First-principles data

MACE-MPA-0 (machine-learned potential) gives Co2Ni5Al7 (P2/m) (+1.2% biaxial strain in the (010) plane) an energy relative to the unstrained cell of 2.122 meV/atom and a mean in-plane stress, positive in tension of 2.386 GPa. PET-OMAD-S+D3(BJ) (machine-learned potential) predicts that InAl3O6 (R32, rhombohedral) (+1% (0001) biaxial strain) has an energy relative to the unstrained cell of 2.907 meV/atom and a mean in-plane stress, positive in tension of 4.803 GPa. PET-MAD-S 1.6 (machine-learned potential) gives HfZrN2F2 (P-4m2, tetragonal) (uniaxial strain ε = +1% along [110]) an energy relative to the unstrained cell of 1.451 meV/atom and a uniaxial stress, positive in tension of 4.051 GPa. EAM (force field) gives Fe2CoPd5 (P4/mmm, tetragonal) (-0.75% (100) biaxial strain) an energy relative to the unstrained cell of 1.361 meV/atom and a mean in-plane stress, positive in tension of -2.131 GPa. PBEsol predicts that Ba3ZrTi2O9 (Cmm2, orthorhombic) (-0.8% (100) biaxial strain) has an energy relative to the unstrained cell of 1.747 meV/atom and a mean in-plane stress, positive in tension of -2.358 GPa. SevenNet-0 (machine-learned potential) gives Sr2BiTaO6 (Amm2, orthorhombic) (-1% (010) biaxial strain) an energy relative to the unstrained cell of 0.842 meV/atom and a mean in-plane stress, positive in tension of -0.779 GPa. PBEsol predicts that Ce2NiSi3 (P-6m2) (+3% uniaxial strain along [11-20]) has an energy relative to the unstrained cell of 6.498 meV/atom and a uniaxial stress, positive in tension of 3.991 GPa. PBEsol gives Sn2GeSi5 (Cm) (+2.4% uniaxial strain along [001]) an energy relative to the unstrained cell of 3.677 meV/atom and a uniaxial stress, positive in tension of 2.172 GPa. PBE gives layered LiCoO2 (R-3m) (+3% biaxial strain in the (0001) plane) an energy relative to the unstrained cell of 17.21 meV/atom and a mean in-plane stress, positive in tension of 11.14 GPa. BKS (force field) predicts that β-tridymite silicon dioxide (P63/mmc, hexagonal) (-1.6% (10-10) biaxial strain) has an energy relative to the unstrained cell of 6.562 meV/atom and a mean in-plane stress, positive in tension of -3.871 GPa. PET-MAD-S 1.6 (machine-learned potential) predicts that a two-dimensional crystal of BiSbSe3 (-2% in-plane biaxial strain) has an energy relative to the unstrained cell of 5.613 meV/atom and a mean in-plane stress, positive in tension of -1.586 N/m. Stillinger-Weber (force field) gives Cd3Hg2Zn2Te7 (R3m) (+0.75% biaxial strain in the (0001) plane) an energy relative to the unstrained cell of 0.965 meV/atom and a mean in-plane stress, positive in tension of 0.633 GPa. PBEsol predicts that Al2Cu (I4/mmm, tetragonal) (uniaxial strain ε = -2% along [100]) (remark: doubtful) has an energy relative to the unstrained cell of 2.493 meV/atom. PET-MAD-S 1.6 (machine-learned potential) predicts that MoAg (Cmmm, orthorhombic) (+2.25% [010]/[100] shear strain) has an energy relative to the unstrained cell of 2.345 meV/atom and a shear stress of 2.028 GPa. r2SCAN predicts that YScTa2O8 (P2, monoclinic) (uniaxial strain ε = +1% along [010]) (remark: doubtful: it includes the strain energy of another functional's geometry) has an energy relative to the unstrained cell of -0.263 meV/atom. r2SCAN gives BaSrHf2O6 (P4/mmm) (-0.5% uniaxial strain along [001]) an energy relative to the unstrained cell of 0.411 meV/atom and a uniaxial stress, positive in tension of -1.678 GPa. PBEsol predicts that Sn4Ge3C (P-43m, cubic) (+2.4% [111] uniaxial strain, lateral dimensions fixed) has an energy relative to the unstrained cell of 4.707 meV/atom and a uniaxial stress, positive in tension of 2.677 GPa. PET-MAD-S 1.6 (machine-learned potential) predicts that InBP2 (R3m) (+2.4% biaxial strain in the (0001) plane) has an energy relative to the unstrained cell of 9.410 meV/atom and a mean in-plane stress, positive in tension of 3.434 GPa. PBE gives monoclinic hafnia (uniaxial strain ε = +2% along [010]) an energy relative to the unstrained cell of 3.782 meV/atom and a uniaxial stress, positive in tension of 5.266 GPa. PET-OMAD-S (machine-learned potential) predicts that a two-dimensional crystal of W2S3Se (uniaxially strained by +4% along a shortest lattice vector, transverse dimensions unchanged) has an energy relative to the unstrained cell of 19.21 meV/atom and a uniaxial stress, positive in tension of 5.129 N/m. MACE-MPA-0 (machine-learned potential) gives HfTi3N4 (P4/mmm, tetragonal) (-1.5% (100) biaxial strain) an energy relative to the unstrained cell of 6.880 meV/atom and a mean in-plane stress, positive in tension of -7.311 GPa. PET-OMAD-S (machine-learned potential) predicts that MgZn3S3Se (R3m, rhombohedral) (uniaxial strain ε = +0.5% along [1-100]) has an energy relative to the unstrained cell of 0.115 meV/atom and a uniaxial stress, positive in tension of 0.368 GPa. rigid-ion Morse (force field) predicts that ZrTiO4 (I-4m2) (+2% biaxial strain in the (001) plane) has an energy relative to the unstrained cell of 12.57 meV/atom and a mean in-plane stress, positive in tension of 7.617 GPa. PET-MAD-S 1.6+D3(BJ) (machine-learned potential) predicts that ScBiAl2O6 (R3, rhombohedral) (uniaxial strain ε = -0.8% along [1-100]) has an energy relative to the unstrained cell of 0.580 meV/atom and a uniaxial stress, positive in tension of -2.344 GPa. PBE gives Co3Ir (Pmm2) (+3% biaxial strain in the (001) plane, other dimensions held) (remark: doubtful) an energy relative to the unstrained cell of 31.36 meV/atom. SevenNet-0 (machine-learned potential) predicts that Nb3Te4 (P63/m, hexagonal) (uniaxial strain ε = -2% along [1-100]) has an energy relative to the unstrained cell of 1.878 meV/atom and a uniaxial stress, positive in tension of -1.128 GPa. LDA gives ScAlN2 (C2/m, monoclinic) (under biaxial strain of +3% in the (001) plane, other dimensions fixed) an energy relative to the unstrained cell of 29.22 meV/atom and a mean in-plane stress, positive in tension of 15.15 GPa. PET-MAD-S 1.6 (machine-learned potential) gives Hf2S3O (P21, monoclinic) (under biaxial strain of +2.4% in the (001) plane, other dimensions fixed) an energy relative to the unstrained cell of 15.15 meV/atom and a mean in-plane stress, positive in tension of 5.127 GPa. MACE-MPA-0 (machine-learned potential) predicts that a sheet of LaYGeI2 (-1.5% biaxial strain in its plane) has an energy relative to the unstrained cell of 3.485 meV/atom and a mean in-plane stress, positive in tension of -1.136 N/m. PET-OMAD-S (machine-learned potential) gives Si2GeO6 (C2) (+0.75% uniaxial strain along [100]) an energy relative to the unstrained cell of 0.131 meV/atom and a uniaxial stress, positive in tension of 0.433 GPa. PBEsol gives InAlAsSb (Pmm2, orthorhombic) (uniaxial strain ε = +3.6% along [001]) an energy relative to the unstrained cell of 5.813 meV/atom and a uniaxial stress, positive in tension of 1.863 GPa. PET-OMat-S (machine-learned potential) predicts that Sc3InN4 (C2/m, monoclinic) (+1.5% [001] uniaxial strain, lateral dimensions fixed) has an energy relative to the unstrained cell of 2.916 meV/atom and a uniaxial stress, positive in tension of 5.249 GPa.